| Compound | Symmetry | Theory | Result |
|---|---|---|---|
| Pt4SeS3 | P-4m2 | r2SCAN meta-GGA | EFG Vzz (Se) 7.48 ×10²¹ V/m²; Se-site field-gradient asymmetry parameter 0.00 |
| α-germanium selenide | Pnma | r2SCAN+rVV10 | EFG Vzz (Ge) -7.63 ×10²¹ V/m²; Ge-site field-gradient asymmetry parameter 0.22; absolute value of the nuclear quadrupole coupling constant of germanium 36.2 MHz; highest ν_NQR(Ge) 6.00 MHz; EFG Vzz (Se) -11.6 ×10²¹ V/m²; Se-site field-gradient asymmetry parameter 0.08 |
| C₁₂H₁₁I₂N₂ORh | P-1 | r2SCAN+rVV10 | EFG Vzz (Rh) 6.76 ×10²¹ V/m²; Rh-site field-gradient asymmetry parameter 0.10; EFG Vzz (O) -0.97 ×10²¹ V/m²; O-site field-gradient asymmetry parameter 0.57; absolute value of the nuclear quadrupole coupling constant of oxygen 0.601 MHz; highest ν_NQR(O) 0.171 MHz |
| Hf₈CN₄ | R-3m | r2SCAN meta-GGA | EFG Vzz (C) -0.68 ×10²¹ V/m²; C-site field-gradient asymmetry parameter 0.00 |
| HfNiRuZn | Pmmm | r2SCAN meta-GGA | EFG Vzz (Zn) -3.03 ×10²¹ V/m²; Zn-site field-gradient asymmetry parameter 0.65; absolute value of the nuclear quadrupole coupling constant of zinc 8.93 MHz; highest ν_NQR(Zn) 2.50 MHz |
| Ba₂Mg₆In | C2/m | r2SCAN meta-GGA | EFG Vzz (Ba) -3.57 ×10²¹ V/m²; Ba-site field-gradient asymmetry parameter 0.93; absolute value of the nuclear quadrupole coupling constant of barium 20.4 MHz; highest ν_NQR(Ba) 11.6 MHz; EFG Vzz (In) -8.65 ×10²¹ V/m²; In-site field-gradient asymmetry parameter 0.56 |
| CaIr₃Si₂ | P6/mmm | r2SCAN meta-GGA | EFG Vzz (Ca) 1.00 ×10²¹ V/m²; Ca-site field-gradient asymmetry parameter 0.00; absolute value of the nuclear quadrupole coupling constant of calcium 0.987 MHz; highest ν_NQR(Ca) 0.211 MHz; EFG Vzz (Si) -3.23 ×10²¹ V/m²; Si-site field-gradient asymmetry parameter 0.00 |
| RuTaO4 | I41md | r2SCAN meta-GGA | EFG Vzz (Ru) 7.96 ×10²¹ V/m²; Ru-site field-gradient asymmetry parameter 0.46; absolute value of the nuclear quadrupole coupling constant of ruthenium 88.5 MHz; highest ν_NQR(Ru) 25.6 MHz; EFG Vzz (Ta) -13.8 ×10²¹ V/m²; Ta-site field-gradient asymmetry parameter 0.47 |
| ZnGaAlTe₂Se₂ | C2 | r2SCAN+rVV10 | EFG Vzz (Te) -25.7 ×10²¹ V/m²; Te-site field-gradient asymmetry parameter 0.74; EFG Vzz (Se) -18.9 ×10²¹ V/m²; Se-site field-gradient asymmetry parameter 0.47 |
| Sr₅Sb₃O | I4/mcm | r2SCAN+rVV10 | EFG Vzz (O) -0.57 ×10²¹ V/m²; O-site field-gradient asymmetry parameter 0.01; absolute value of the nuclear quadrupole coupling constant of oxygen 0.351 MHz; highest ν_NQR(O) 0.105 MHz |
| SrAgSeF | P4/nmm | r2SCAN meta-GGA | EFG Vzz (Se) 8.84 ×10²¹ V/m²; Se-site field-gradient asymmetry parameter 0.00; EFG Vzz (F) 0.151 ×10²¹ V/m²; F-site field-gradient asymmetry parameter 0.00 |
| CsIn4Cl5 | C2/m | r2SCAN+rVV10 | EFG Vzz (Cs) -3.39 ×10²¹ V/m²; Cs-site field-gradient asymmetry parameter 0.23; absolute value of the nuclear quadrupole coupling constant of cesium 0.281 MHz; highest ν_NQR(Cs) 0.060 MHz |
| Zr₂RuRh | P4/mmm | r2SCAN meta-GGA | EFG Vzz (Zr) 1.37 ×10²¹ V/m²; Zr-site field-gradient asymmetry parameter 0.59; absolute value of the nuclear quadrupole coupling constant of zirconium 5.83 MHz; highest ν_NQR(Zr) 1.65 MHz; EFG Vzz (Ru) -2.01 ×10²¹ V/m²; Ru-site field-gradient asymmetry parameter 0.00 |
| Sr₂CdAs₂ | Cmc2₁ | r2SCAN+rVV10 | EFG Vzz (Cd) 4.98 ×10²¹ V/m²; Cd-site field-gradient asymmetry parameter 0.91 |
| TaNb₂Ga₂ | P4/mbm | r2SCAN meta-GGA | EFG Vzz (Ta) 1.46 ×10²¹ V/m²; Ta-site field-gradient asymmetry parameter 0.00; absolute value of the nuclear quadrupole coupling constant of tantalum 112 MHz; highest ν_NQR(Ta) 24.0 MHz; EFG Vzz (Nb) 2.13 ×10²¹ V/m²; Nb-site field-gradient asymmetry parameter 0.51 |
| LaIrGe₂ | Cmcm | r2SCAN meta-GGA | EFG Vzz (La) 4.11 ×10²¹ V/m²; La-site field-gradient asymmetry parameter 0.26; absolute value of the nuclear quadrupole coupling constant of lanthanum 20.5 MHz; highest ν_NQR(La) 4.35 MHz |
| LiMn3S4F2 | P-3m1 | r2SCAN+rVV10 | EFG Vzz (Li) -0.02 ×10²¹ V/m²; EFG Vzz (F) -5.24 ×10²¹ V/m²; F-site field-gradient asymmetry parameter 0.00 |
| RbNaMgBr₄ | P2₁/m | r2SCAN+rVV10 | EFG Vzz (Rb) -2.64 ×10²¹ V/m²; Rb-site field-gradient asymmetry parameter 0.07; absolute value of the nuclear quadrupole coupling constant of rubidium 8.52 MHz; highest ν_NQR(Rb) 4.26 MHz; EFG Vzz (Na) -0.55 ×10²¹ V/m²; Na-site field-gradient asymmetry parameter 0.22 |
| Sc₃Ni₂CuAl₃ | P-62m | r2SCAN meta-GGA | EFG Vzz (Sc) 1.81 ×10²¹ V/m²; Sc-site field-gradient asymmetry parameter 0.31; absolute value of the nuclear quadrupole coupling constant of scandium 9.62 MHz; highest ν_NQR(Sc) 2.04 MHz; EFG Vzz (Ni) 7.31 ×10²¹ V/m²; Ni-site field-gradient asymmetry parameter 0.00 |
| ordered Hf₀.₈₇₅Zr₀.₁₂₅O₂ | P1 | r2SCAN meta-GGA | EFG Vzz (Zr) 4.39 ×10²¹ V/m²; Zr-site field-gradient asymmetry parameter 0.97; absolute value of the nuclear quadrupole coupling constant of zirconium 18.7 MHz; highest ν_NQR(Zr) 4.96 MHz |
| Mn2CoRu | P4/mmm | r2SCAN meta-GGA | EFG Vzz (Mn) 0.06 ×10²¹ V/m²; Mn-site field-gradient asymmetry parameter 0.00; absolute value of the nuclear quadrupole coupling constant of manganese 0.511 MHz; highest ν_NQR(Mn) 0.153 MHz; EFG Vzz (Co) 1.57 ×10²¹ V/m²; Co-site field-gradient asymmetry parameter 0.00 |
| RbEuBi | P4/nmm | r2SCAN+rVV10 | EFG Vzz (Rb) -0.104 ×10²¹ V/m²; Rb-site field-gradient asymmetry parameter 0.00; absolute value of the nuclear quadrupole coupling constant of rubidium 0.335 MHz; highest ν_NQR(Rb) 0.168 MHz; EFG Vzz (Eu) 4.10 ×10²¹ V/m²; Eu-site field-gradient asymmetry parameter 0.00 |
| Ba2Ag7Zn2 | C2/m | r2SCAN meta-GGA | EFG Vzz (Ba) 11.8 ×10²¹ V/m²; Ba-site field-gradient asymmetry parameter 0.49; absolute value of the nuclear quadrupole coupling constant of barium 67.2 MHz; highest ν_NQR(Ba) 34.9 MHz; EFG Vzz (Zn) 6.14 ×10²¹ V/m²; Zn-site field-gradient asymmetry parameter 0.10 |
| Sc₂Ru₅B₂As | P4/mbm | r2SCAN meta-GGA | EFG Vzz (Sc) -3.06 ×10²¹ V/m²; Sc-site field-gradient asymmetry parameter 0.24; absolute value of the nuclear quadrupole coupling constant of scandium 16.3 MHz; highest ν_NQR(Sc) 3.47 MHz; EFG Vzz (B) 0.03 ×10²¹ V/m²; EFG Vzz (As) 10.3 ×10²¹ V/m² |
| Rb₄GeSiSe₆ | Cm | r2SCAN+rVV10 | EFG Vzz (Ge) -8.17 ×10²¹ V/m²; Ge-site field-gradient asymmetry parameter 0.64; absolute value of the nuclear quadrupole coupling constant of germanium 38.7 MHz; highest ν_NQR(Ge) 6.23 MHz; EFG Vzz (Si) -3.10 ×10²¹ V/m²; Si-site field-gradient asymmetry parameter 0.75 |
| Ti₂Fe₃Ge | P6₃/mmc | r2SCAN meta-GGA | EFG Vzz (Ti) -1.66 ×10²¹ V/m²; Ti-site field-gradient asymmetry parameter 0.00; absolute value of the nuclear quadrupole coupling constant of titanium 9.91 MHz; highest ν_NQR(Ti) 2.12 MHz; EFG Vzz (Fe) -5.56 ×10²¹ V/m²; Fe-site field-gradient asymmetry parameter 0.30 |
| Ra₃SrSn₂O₆ | P-3m1 | r2SCAN meta-GGA | EFG Vzz (O) 4.09 ×10²¹ V/m²; O-site field-gradient asymmetry parameter 0.51; absolute value of the nuclear quadrupole coupling constant of oxygen 2.53 MHz; highest ν_NQR(O) 0.726 MHz |
| Na₂CeHfSe₄ | P2/m | r2SCAN+rVV10 | EFG Vzz (Hf) 4.97 ×10²¹ V/m²; Hf-site field-gradient asymmetry parameter 0.97; absolute value of the nuclear quadrupole coupling constant of hafnium 405 MHz; highest ν_NQR(Hf) 78.0 MHz |
| Fr₂NaBi | P6₃/mmc | r2SCAN+rVV10 | EFG Vzz (Fr) -2.75 ×10²¹ V/m²; Fr-site field-gradient asymmetry parameter 0.00; EFG Vzz (Na) 1.62 ×10²¹ V/m²; Na-site field-gradient asymmetry parameter 0.00; absolute value of the nuclear quadrupole coupling constant of sodium 4.08 MHz; highest ν_NQR(Na) 2.04 MHz |
| Ca₂NpMoO₆ | P2₁/c | r2SCAN+U | EFG Vzz (Ca) -2.85 ×10²¹ V/m²; Ca-site field-gradient asymmetry parameter 0.53; absolute value of the nuclear quadrupole coupling constant of calcium 2.81 MHz; highest ν_NQR(Ca) 0.584 MHz; EFG Vzz (Mo) 1.42 ×10²¹ V/m²; Mo-site field-gradient asymmetry parameter 0.63 |
| Zr₃Pd₃Sb₄ | I-43d | r2SCAN meta-GGA | EFG Vzz (Zr) 2.15 ×10²¹ V/m²; Zr-site field-gradient asymmetry parameter 0.00; absolute value of the nuclear quadrupole coupling constant of zirconium 9.15 MHz; highest ν_NQR(Zr) 2.74 MHz; EFG Vzz (Sb) -11.6 ×10²¹ V/m²; Sb-site field-gradient asymmetry parameter 0.00 |
| niobium tetraiodide (NbI₄) | Cmc2₁ | r2SCAN+rVV10 | EFG Vzz (Nb) 2.08 ×10²¹ V/m²; Nb-site field-gradient asymmetry parameter 0.53; absolute value of the nuclear quadrupole coupling constant of niobium 16.1 MHz; highest ν_NQR(Nb) 2.62 MHz |